hexagonal SiC (space group P6<sub>3</sub>mc, no. 186), molybdenum on the silicon sublattice at a threading edge dislocation with b = 1/3⟨11-20⟩, polytype 4H, 1/3⟨11-20⟩(1-100) slip system, ξ = [0001], minimum-energy core among those found, linear defect density of 1 per 10.1 Å | r²SCAN | nearest-neighbour distance of Mo in the bulk, charge state 0 2.03 Å | net charge on the molybdenum atom from Löwdin population analysis, for the bulk defect with total charge 0 0.96 e | m<sub>Hirshfeld</sub>(Mo) in the bulk, q = 0 1.46 Bohr magnetons | bulk defect relaxation volume (q = 0) 7.6 Å3
cubic Si (space group Fd-3m, no. 227), Si-site Mo at a full 60° dislocation, Burgers vector 1/2⟨110⟩, line along ⟨110⟩, glide plane (111), core structure: glide set, with a 5/7 ring and its core atoms paired along the line, one defect per 15.4 Å of line | r²SCAN | nearest-neighbour distance of Mo in the bulk, charge state 0 2.45 Å | net charge on the molybdenum atom from Löwdin population analysis, for the bulk defect with total charge 0 0.42 e | m<sub>Hirshfeld</sub>(Mo) in the bulk, q = 0 1.62 Bohr magnetons | bulk defect relaxation volume (q = 0) 5.9 Å3
Mo atom dissolved interstitially in amorphous Hf<sub>2</sub>Si<sub>2</sub>O<sub>5</sub>N<sub>2</sub>, charge state +5, ground-state site in each structural model, averaged over models | r²SCAN (remark: this method missed its lab check; a learned potential made the glass) | d<sub>min</sub>(Mo–X), X = any neighbouring atom 1.77 Å
Mo atom dissolved interstitially in amorphous Y<sub>2</sub>O<sub>3</sub>, charge state +5, ground-state site in each structural model, averaged over models | r²SCAN (remark: this method missed its lab check; a learned potential made the glass) | d<sub>min</sub>(Mo–X), X = any neighbouring atom 1.83 Å